DFT results

zirconium chromium silicide (Zr2Cr3Si) [P63/mmc], substitutional Mn on the Cr site, 1 of 18 replaced by r2SCAN+rVV10 → density of states N(E) averaged over approximately E_F ± 0.4 eV 0.829 states/eV per atom
barium lanthanum zirconium oxide (Ba2LaZrO6) [C2/m] by DFT-PBEsol → density of states N(E) averaged over approximately E_F ± 0.4 eV 0.845 states/eV per atom
Zr5Ru6Al [C2/m], Ta substituting for Zr (site 3 of 3), 1 in 10 by HISS → density of states N(E) averaged over approximately E_F ± 0.4 eV 0.132 states/eV per atom
intermetallic BaAg10Zn2 [P-1], neutral Ag vacancy (site 5 of 6), 26 atoms per supercell by DFT-PBEsol → density of states N(E) averaged over approximately E_F ± 0.4 eV 0.331 states/eV per atom
intermetallic Pt3Ag5 [R-3m], substitutional Au on the Ag site (site 1 of 3), 1 of 20 replaced by MS1 → density of states N(E) averaged over approximately E_F ± 0.4 eV 0.445 states/eV per atom
NbW3SSe7 [Pm] by mBEEF → density of states N(E) averaged over approximately E_F ± 0.4 eV 0.343 states/eV per atom
Sc3Ni4Ge2Si2 [Immm], neutral Si-on-Ge antisite defect, 33 atoms per supercell by HSE12 → density of states N(E) averaged over approximately E_F ± 0.4 eV 0.252 states/eV per atom
lanthanum platinum nickel antimonide (La2PtNi4Sb3) [C222] by r2SCAN+rVV10 → density of states N(E) averaged over approximately E_F ± 0.4 eV 0.703 states/eV per atom
intermetallic Nb2Pd9Zn [P4/mmm], neutral O interstitial, 24 atoms per supercell by HISS (remark: doubtful: the average over energy may be far from the value at the Fermi level itself, and can even change the other way) → density of states N(E) averaged over approximately E_F ± 0.4 eV 0.191 states/eV per atom
PdCuTe4 [P2/m] by r2SCAN+SOC → density of states N(E) averaged over approximately E_F ± 0.4 eV 0.512 states/eV per atom
Ti3Ir2CuGaAl2 [Amm2], neutral Ga-on-Al antisite defect, 27 atoms per supercell by DFT (LDA) → density of states N(E) averaged over approximately E_F ± 0.4 eV 0.516 states/eV per atom
intermetallic Nb3MoCo8 [Cm] by DFT (LDA) → density of states N(E) averaged over approximately E_F ± 0.4 eV 1.506 states/eV per atom
barium scandium oxide (Ba4Sc3O10) [I4/mmm], neutral Ba vacancy (9-fold site), 34 atoms per supercell by DFT-PBEsol → density of states N(E) averaged over approximately E_F ± 0.4 eV 1.070 states/eV per atom
intermetallic TiMoNi2Al4 [Pmm2] by DFT (LDA) → density of states N(E) averaged over approximately E_F ± 0.4 eV 0.679 states/eV per atom
intermetallic Y3Pd4Ga4 [Immm] by mBEEF → density of states N(E) averaged over approximately E_F ± 0.4 eV 0.532 states/eV per atom
barium magnesium oxide (Ba3MgO) [Pm-3m], substitutional N on the O site, 1 of 8 replaced by DFT-r2SCAN → density of states N(E) averaged over approximately E_F ± 0.4 eV 0.859 states/eV per atom
ordered ZrSiTe0.5Se0.5 [P4mm] by OFR2 → density of states N(E) averaged over approximately E_F ± 0.4 eV 0.195 states/eV per atom
UAsTe [P4/nmm], Se substituting for Te, 1 in 8 by rVV10 → density of states N(E) averaged over approximately E_F ± 0.4 eV 1.558 states/eV per atom, spin polarization near E_F 80.41 %, total magnetization of the cell 18.81 μ_B, highest spin moment of any atom 2.133 μ_B
intermetallic TiIrRhIn [I-4m2], substitutional Sc on the Ti site, 1 of 8 replaced by DFT (LDA) → density of states N(E) averaged over approximately E_F ± 0.4 eV 0.344 states/eV per atom
scandium iridium boride (Sc2Ir6B) [Fm-3m] by DFT-PBEsol (remark: doubtful) → density of states N(E) averaged over approximately E_F ± 0.4 eV 0.447 states/eV per atom
lithium calcium silicide (LiCaSi2) [Pnma] by DFT (LDA) → density of states N(E) averaged over approximately E_F ± 0.4 eV 0.297 states/eV per atom
CaPtSn [P31m], neutral Pt vacancy (next to 6 Ca and 3 Sn), 27-atom cell by DFT (LDA) → density of states N(E) averaged over approximately E_F ± 0.4 eV 0.504 states/eV per atom
intermetallic Nb4Rh [R-3m], neutral C interstitial, 35 atoms per supercell by N12 → density of states N(E) averaged over approximately E_F ± 0.4 eV 0.938 states/eV per atom
intermetallic TiCoNiZn [I-4m2] by mBEEF → density of states N(E) averaged over approximately E_F ± 0.4 eV 0.525 states/eV per atom